First-principles data

We ran r2SCAN on DyGa6 in P4/nbm, #125 and found that its average Bader volume per Dy atom is 18.0 Å³ and its average Bader volume per Ga atom is 18.9 Å³.
When KPbYCl6 in P-31c is calculated with r2SCAN+rVV10, the average Bader volume per K atom is 21.8 Å³, the average Bader volume per Pb atom is 24.5 Å³, the average Bader volume per Y atom is 13.9 Å³ and the average Bader volume per Cl atom is 36.2 Å³.
When Mg2Rh3In in Cmmm is calculated with r2SCAN, the average Bader volume per Mg atom is 5.2 Å³, the average Bader volume per Rh atom is 22.2 Å³ and the average Bader volume per In atom is 15.1 Å³.
When ordered InBr0.2Cl0.8 in I4/m, #87 is calculated with r2SCAN+rVV10, the average Bader volume per In atom is 30.8 Å³, the average Bader volume per Br atom is 38.5 Å³ and the average Bader volume per Cl atom is 31.6 Å³.
We ran r2SCAN on HfTiPt2 in Amm2 and found that its average Bader volume per Hf atom is 12.7 Å³, its average Bader volume per Ti atom is 10.1 Å³ and its average Bader volume per Pt atom is 23.6 Å³.
When Ca7As3N2 in Cmmm is calculated with r2SCAN+rVV10, the average Bader volume per Ca atom is 14.1 Å³, the average Bader volume per As atom is 42.7 Å³ and the average Bader volume per N atom is 17.6 Å³.
We ran r2SCAN on La5Cu2Bi in I4/mcm, #140 and found that its average Bader volume per La atom is 28.4 Å³, its average Bader volume per Cu atom is 27.6 Å³ and its average Bader volume per Bi atom is 43.5 Å³.
We ran r2SCAN on La5Sn3 in I4/mcm and found that its average Bader volume per La atom is 28.2 Å³ and its average Bader volume per Sn atom is 42.1 Å³.
When RhPt5 in P4/mmm, #123 is calculated with r2SCAN, the average Bader volume per Rh atom is 13.4 Å³ and the average Bader volume per Pt atom is 15.4 Å³.
When C12H20Ca2CuN6O22 in P-1, #2 is calculated with r2SCAN+U+rVV10, the average Bader volume per Ca atom is 11.6 Å³, the average Bader volume per Cu atom is 9.9 Å³, the average Bader volume per C atom is 7.2 Å³, the average Bader volume per O atom is 16.1 Å³, the average Bader volume per N atom is 11.1 Å³ and the average Bader volume per H atom is 2.4 Å³.
We ran r2SCAN on Li3Ba2NbN4 in C2/c and found that its average Bader volume per Li atom is 3.4 Å³, its average Bader volume per Ba atom is 25.4 Å³, its average Bader volume per Nb atom is 11.8 Å³ and its average Bader volume per N atom is 20.3 Å³.
When NaCmPo2 in R-3m is calculated with r2SCAN+rVV10, the average Bader volume per Na atom is 10.4 Å³, the mean Bader volume per curium atom is 23.2 Å³ and the average Bader volume per Po atom is 52.0 Å³.